DFT results

vanadium dioxyfluoride (VO<sub>2</sub>F) (P1) by r²SCAN with spin–orbit coupling => magnitude of the valence-band spin splitting 0.00 meV, conduction-band spin splitting Δ<sub>c</sub> 3 meV